Simulation summary

Task: estimate the TASK result for V_O–F complex near the a-HfO2/a-SiO2 interface (5.5 Å into the amorphous SiO2 from interface 1) (remark: one site in one model; the same calculation in HSE06 missed its lab check).
Answer: (+1/-1) charge transition level above the VBM of amorphous HfO2 3.68 eV